Task: estimate the r2SCAN+rVV10 result for a Zn atom (in HOZn; bonded to O, and to 2 O of the surface) of the adsorbed product of the step O-ZnEt* + H2O → O-Zn(OH)* + C2H6 (earlier: ZnEt2 binds at O-H and loses Et as C2H6) on hydroxylated bixbyite In₂O₃(111) surface with 3.4 bridging OH groups per nm² (coverage 0.56 per nm²) (remark: the product may have lower forms).
Answer: d(Zn–O) 1.82 Å, r(Zn_ads–O_surf) 1.91 Å and z coordinate relative to the highest non-hydrogen atom of the slab without adsorbate 1.3 Å